Computed values

1. trigonal InNbHfC (P-3m1): r²SCAN heat of formation -0.7 eV per atom